Task: estimate the LDA result for wurtzite-structure ZnO with 8.33% of its cation sites occupied by Cd ((0001) thin film under -3% biaxial strain, one quasirandom Zn44Cd4O48 supercell) (remark: not checked against measurements; the gap is narrow, which makes responses unsure).
Answer: electromechanical coupling kt² 4.0 %